Within r2SCAN + T-matrix and Boltzmann transport, a gold dopant on a carbon site in zinc-blende carborundum (+3 charge state, excluding phonon scattering by free carriers) (remark: this method missed its lab check on dopants that give free carriers; the defect's scattering is probably a little low) is found to have a phononic thermal conductivity at 300 K with 1 × 10¹⁷ defects per cubic centimeter of 502 W/mK, a κph (T = 300 K, n_def = 1 × 10¹⁸ cm⁻³) of 483 W/mK, a lattice thermal conductivity at 300 K for a defect concentration of 1 × 10¹⁹ cm⁻³ of 381 W/mK and a phonon thermal conductivity at 300 K and a defect density of 1 × 10²⁰ cm⁻³ of 160 W/mK.